- amorphous silicon oxycarbide with 9% C and no H (modelled as Si42C10O64), reaction Si-O + H2 → Si-H + H-O of one molecule with one Si-O bond, at one 1.7 Å bond picked for a low transition state, with the attacked Si bonded to 3 O and 1 C, and the leaving O to 2 Si at an angle of 125° to the bond, with the molecule beside it, before it reacts: r2SCAN+rVV10 (remark: the glass is a bond-switching model) internuclear distance r between the attacked silicon and the leaving oxygen 1.70 Å, r(Si_attacked–H_mol) for the molecule's attacking atom 3.77 Å, distance d(H–H) between the molecule's attacking atom and the atom being transferred 0.75 Å, O(leaving)–H(transferred) distance 2.96 Å
- reaction of adsorbed MoO2Br2 with adsorbed H to give adsorbed MoO2Br and adsorbed HBr on Mo(110) pre-covered with 5.3 H atoms per nm², A = 1.12 nm²: harmonic transition-state theory on optB88-vdW//rev-vdW-DF2 (remark: the same calculation in rev-vdW-DF2 missed its lab check on clean surfaces' barriers; it may split as it lands; no saddle, and the path may rise further; may be too fast, as any rise to the separated fragments isn't counted) log10 of the forward rate constant in s⁻¹ at 200 °C, per site at unit coverages -12.4, log10 of the forward rate constant in s⁻¹ at 300 °C, per site at unit coverages -7.8, log10 of the forward rate constant in s⁻¹ at 400 °C, per site at unit coverages -4.5
- gaseous InMe2(NMe3), name: dimethyl(trimethylamine)indium: ωB97M-V//ωB97X-D3(BJ) √⟨r²⟩ of the excess-electron orbital at the anion's equilibrium structure 2.3 Å
- wurtzite GaN doped with 50% Sc on the cation sites, (0001) film, biaxial strain ε = -3%, one quasi-random cation arrangement in a Ga24Sc24N48 cell: DFT-r2SCAN (remark: not checked against measurements) electromechanical coupling factor kt² 5.2 %